Simulation summary

HSE06 on r2SCAN geometries run on a-InGaZnO₄ (low density, 5.24 g/cc), O atom (bonded to 1 In, 1 Ga and 1 Zn at 1.83 to 2.13 Å), defect-free quenched configuration #3 (remark: such values missed their lab check; a learned potential made the glass) finished: ¹⁷O QCC (C_Q) = 4.92 MHz
HSE06 on r2SCAN geometries run on amorphous In-Ga-Zn-O (In:Ga:Zn = 10:1:1), O atom (bonded to 3 In and 1 Zn; 2.97 Å from the defect) at interstitial H (charge -1; as H on metal; nearest metals In at 2.0 Å, In at 2.0 Å, In at 2.5 Å, In at 3.0 Å and Zn at 3.1 Å) (remark: such values missed their lab check; a learned potential made the glass; usually not the lowest form at this charge) finished: ¹⁷O QCC (C_Q) = 2.86 MHz
r2SCAN with semicore states run on amorphous oxide of In and Zn in the atomic ratio 1:3, O atom (bonded to 4 Zn at 1.87 to 2.40 Å), defect-free quenched configuration #4 (remark: such values missed their lab check; a learned potential made the glass; the sign means little, as η is near 1) finished: ¹⁷O QCC (C_Q) = -2.64 MHz
HSE06 on r2SCAN geometries run on amorphous In-Ga-Zn-O (In:Ga:Zn = 1:3:2), O atom (bonded to 2 Ga and 1 Zn; 3.85 Å from the defect) at an O vacancy holding one H (charge +1; as H on metal; the missing O was bonded to 1 In, 1 Ga and 1 Zn; nearest metals Zn at 1.8 Å, In at 2.2 Å, Ga at 2.7 Å, Zn at 3.3 Å and Zn at 3.7 Å) (remark: such values missed their lab check; a learned potential made the glass) finished: ¹⁷O QCC (C_Q) = 4.10 MHz
HSE06 on r2SCAN geometries run on amorphous oxide of In and Ga in the atomic ratio 1:1, O atom (bonded to 2 In and 1 Ga; 3.39 Å from the defect) at an O vacancy holding two H (charge +2; as one H on metal and a hydroxyl; the missing O was bonded to 2 In and 1 Ga; nearest metals Ga at 1.9 Å, In at 2.3 Å, In at 2.3 Å, Ga at 3.6 Å and In at 3.7 Å) (remark: such values missed their lab check; a learned potential made the glass) finished: ¹⁷O QCC (C_Q) = 5.64 MHz
LAK on r2SCAN geometries run on amorphous Ga₂O₃ (a-Ga₂O₃), O atom (bonded to 3 Ga; 2.90 Å from the defect) at an O vacancy holding one H (charge -1; as H on metal; the missing O was bonded to 3 Ga; nearest metals Ga at 1.7 Å, Ga at 1.9 Å, Ga at 2.2 Å, Ga at 2.7 Å and Ga at 3.2 Å) (remark: such values missed their lab check; a learned potential made the glass; metals trap two of the electrons, and in HSE06 such forms are almost never as stable as charge +1) finished: ¹⁷O QCC (C_Q) = 6.08 MHz
LAK on r2SCAN geometries run on amorphous In2O3, O atom (bonded to 3 In; to 4 In without the defect; 2.78 Å from the defect) at an O vacancy holding two H (charge +2; as one H on metal and a hydroxyl; the missing O was bonded to 4 In; nearest metals In at 1.9 Å, In at 2.2 Å, In at 2.3 Å, In at 2.5 Å and In at 3.7 Å) (remark: such values missed their lab check; a learned potential made the glass; the sign means little, as η is near 1) finished: ¹⁷O QCC (C_Q) = -3.56 MHz
HSE06 on r2SCAN geometries run on amorphous In-Ga-Zn-O (In:Ga:Zn = 2:2:1), O atom (bonded to 2 In and 2 Ga at 1.88 to 2.36 Å), defect-free quenched configuration #6 (remark: such values missed their lab check; a learned potential made the glass) finished: ¹⁷O QCC (C_Q) = -4.09 MHz
HSE06 on r2SCAN geometries run on amorphous In-Ga-Zn-O (In:Ga:Zn = 1:1:2), O atom (bonded to 1 In, 2 Ga and 1 Zn at 1.86 to 2.39 Å), defect-free quenched configuration #1 (remark: such values missed their lab check; a learned potential made the glass) finished: ¹⁷O QCC (C_Q) = -2.88 MHz
LAK on r2SCAN geometries run on amorphous In-Ga-Zn-O (In:Ga:Zn = 2:1:1), O atom (neighbours Zn at 1.89 Å (which has 4 O), Zn at 1.96 Å (4 O), In at 2.09 Å (5 O), Zn at 2.19 Å (5 O); 2.5 Å from the defect) at an O vacancy (charge +2; the missing O was bonded to 3 In and 1 Zn; nearest metals In at 2.1 Å, In at 2.4 Å, Zn at 2.5 Å, In at 2.8 Å and Zn at 3.1 Å) (remark: such values missed their lab check; a learned potential made the glass; includes a lasting rearrangement of the glass) finished: ¹⁷O QCC (C_Q) = 2.61 MHz, quadrupole asymmetry parameter η = 0.64
r²SCAN run on amorphous oxide of In and Zn in the atomic ratio 1:2, O atom (bonded to 2 In and 2 Zn at 1.95 to 2.36 Å), defect-free quenched configuration #1 (remark: such values missed their lab check; a learned potential made the glass; the sign means little, as η is near 1) finished: ¹⁷O QCC (C_Q) = 1.28 MHz, quadrupole asymmetry parameter η = 0.93
HSE06 on r2SCAN geometries run on amorphous In-Ga-Zn-O (In:Ga:Zn = 5:1:3), O atom (bonded to 1 In, 1 Ga and 2 Zn; 3.18 Å from the defect) at an O vacancy (charge 0; the missing O was bonded to 2 In and 2 Zn; nearest metals In at 1.4 Å, Zn at 1.8 Å, Zn at 2.6 Å, In at 2.6 Å and Zn at 3.1 Å) (remark: such values missed their lab check; a learned potential made the glass) finished: ¹⁷O QCC (C_Q) = 2.67 MHz
r²SCAN run on amorphous oxide of In and Ga in the atomic ratio 3:1, O atom (bonded to 3 In; 3.71 Å from the defect) at interstitial H (charge -1; as a hydroxyl; nearest metals In at 2.7 Å, In at 2.7 Å, In at 2.7 Å, In at 2.8 Å and In at 2.9 Å) (remark: such values missed their lab check; a learned potential made the glass; it may ionize in a larger cell; metals trap two of the electrons, and in HSE06 such forms are almost never as stable as charge +1) finished: ¹⁷O QCC (C_Q) = 4.81 MHz, quadrupole asymmetry parameter η = 0.53